Simulation summary

Q: What does MS2 give for an atomically thin sheet of GaSe (gallium monoselenide)?
A: The calculated minimum direct band gap is 2.595 eV.

Q: What does PBE give for Sr₂OF₂ in No. 65?
A: The calculated E_gap is 2.91 eV.

Task: estimate the r²SCAN result for Ta₅W₃ in No. 35 (at the lattice parameters of W₃Mo₅).
Answer: DOS within ~0.2 eV of E_F 0.746 states/eV per atom

Q: What does r²SCAN give for FeCsBr₄ in No. 123 (at the lattice parameters of RbFeBr₄) (remark: doubtful)?
A: The calculated E_gap is 0.89 eV.

Q: What does PBEsol give for Sn₂InAg₉ in No. 187?
A: The DOS within ~0.4 eV of E_F is 0.315 states/eV per atom.

Q: What does PBE give for SnPbGe2 in Pmm2?
A: The DOS within ~0.2 eV of E_F is 0.183 states/eV per atom and the Fermi velocity averaged over the Fermi surface is 5.711 10⁵ m/s.

Task: estimate the PBE result for ordered Hf₀.₂₅Zr₀.₇₅O₂ in No. 115 (+2.4% strain applied along the [110] axis) (remark: doubtful).
Answer: hole effective mass (harmonic mean over directions) 1.523 mₑ

Q: What does PBE give for fluorite ruthenia?
A: The energy relative to the Pa3̄ phase is 127.4 meV/atom.

Task: estimate the PBE result for LaNbO₄ (lanthanum orthoniobate) in No. 115 (at the lattice parameters of YNbO₄).
Answer: hole effective mass (harmonic mean over directions) 1.157 mₑ

Q: What does PBEsol give for SrCaPbTiO6 in I-4?
A: The ΔE_f is -2.46 eV atom⁻¹.

Task: estimate the PBE+D3(BJ) result for ordered Hf₀.₅Zr₀.₅Se₂ in No. 164 ((0001)-plane biaxial strain: -1%).
Answer: strain along the (0001) plane normal 0.400 %

Q: What does PBE+U give for Ni₃Mn₂O₈ in No. 12?
A: The unit-cell parameter a is 9.319 Å, the length of lattice vector b is 5.796 Å, the unit cell dimension c is 4.908 Å and the ∠(a, c) of the conventional cell is 93.30 °.

Task: estimate the PET-OMat-S (machine-learned potential) result for Au₂GeS₃ in No. 44.
Answer: energy relative to the Cc phase 44.55 meV/atom

Task: estimate the PBEsol result for Zn₂Cd₅O₇ in No. 12.
Answer: average volume per atom 12.0 A^3/atom

Task: estimate the PBEsol result for Mn₃LiNaO₆ in No. 5.
Answer: lowest ω_opt(Γ) (< 0 if imaginary) 128.4 cm⁻¹

Task: estimate the HSE06@PBE result for InGa2Al3N6 in P3m1 (-2% uniaxial strain along [0001]).
Answer: calculated E_gap 2.50 eV